Q: What does r²SCAN give for Heusler ScPt2Sn?
A: The Im ε_inter at ħω = 3 eV is 8.1 and the Im ε_inter at ħω = 5 eV is 13.

Q: What does r²SCAN give for NbRu5Si4 (niobium ruthenium silicide) (P4/mmm)?
A: The real part of the dielectric function at 633 nm is 9.5 and the absorptive part ε2 of the complex permittivity for 633 nm light is 13.

Q: What does r²SCAN give for Ca2ZnHfS5 (calcium zinc hafnium sulfide) (Cmc21)?
A: The me* (DOS) is 0.97 mₑ, the 300 K effective density of conduction-band states NC is 2.4e+19 cm^-3, the energy separation between the two lowest conduction bands is 0.20 eV, the hole effective mass is 0.64 mₑ, the effective hole mass for density of states calculations is 0.72 mₑ and the effective density of states for holes at T = 300 K is 1.5e+19 cm^-3.

Task: estimate the r2SCAN+rVV10 shifted to the HSE06 gap result for CaIn2Te4 (I4/m).
Answer: refractive index for 589 nm light polarised normal to the c axis 3.08 and refractive index at 589 nm for light polarized along c 3.47

Q: What does r²SCAN give for Li5NCl2 (R-3m)?
A: The magnitude of e²qQ/h at the Cl site is 0.851 MHz and the highest Cl NQR frequency is 0.425 MHz.

Q: What does r²SCAN give for HfCrGe (P-62m)?
A: The compression modulus is 136 GPa.

Q: What does r²SCAN give for Sc6CO2N2 (C2/m)?
A: The average Bader volume per Sc atom is 10.4 Å3, the average Bader volume per C atom is 16.4 Å3, the average Bader volume per O atom is 13.1 Å3 and the average Bader volume per N atom is 14.3 Å3.

Q: What does r²SCAN give for intermetallic NiRhCu3 (Cc)?
A: The Ni 3d projected DOS at the Fermi level (states/eV per Ni atom) is 1.18, the Rh 4d projected DOS at the Fermi level (states/eV per Rh atom) is 1.40 and the Cu 3d projected DOS at the Fermi level (states/eV per Cu atom) is 0.17.

Task: estimate the r²SCAN result for Ca3Cu4Al2 (C2/m).
Answer: Im ε_inter at ħω = 0.5 eV 98, Im ε_inter at ħω = 0.75 eV 53, Im ε_inter at ħω = 1 eV 29, Im ε_inter at ħω = 1.25 eV 21, Im ε_inter at ħω = 1.5 eV 14 and Im ε_inter at ħω = 2 eV 11

Task: estimate the r²SCAN result for LiEuYS3 (lithium europium yttrium sulfide) (C2/m).
Answer: mean atomic volume 21.9 Å³ per atom

Task: estimate the r²SCAN result for La6RhIr2Pd (R3).
Answer: real part of the dielectric function at 633 nm 2.4 and absorptive part ε2 of the complex permittivity for 633 nm light 13

Task: estimate the r²SCAN result for Sr2Ni16Ga (R3m).
Answer: plasma energy ħω_p 2.88 eV, root-mean-square Fermi velocity 2.00 ×10⁵ m/s, product of electrical resistivity ρ and carrier mean free path λ 17.3 ×10⁻¹⁶ Ω m², smallest principal plasma frequency 2.60 eV, Drude plasma energy (maximum over directions) 3.02 eV and ρλ product along the best axis 15.7 ×10⁻¹⁶ Ω m²

Task: estimate the r2SCAN+rVV10 result for RbLa2Cl8 (rubidium lanthanum chloride) (Cmmm).
Answer: magnetization M 0.00 μ_B/atom

Q: What does r²SCAN give for RbLi2Cd2F7 (rubidium lithium cadmium fluoride) (I4/mmm)?
A: The ab-plane effective electron mass is 0.50 mₑ and the electron effective mass me* along the c direction is 0.60 mₑ.

Task: estimate the r2SCAN+rVV10 result for NaTlGa2Te4 (sodium thallium gallium telluride) (I422).
Answer: energy separation between the two highest valence bands 0.22 eV

Task: estimate the HSE06 result for Cs3Pt2O4 (cesium platinum oxide) (Cmcm).
Answer: calculated band gap 1.11 eV